Simulation summary

Q: What does r2SCAN+rVV10 give for YPt2 (111) on a KNdTe2 (0001) substrate?
A: The shortest film–substrate distance is 3.00 Å and the interfacial dipole is 1.88 eV.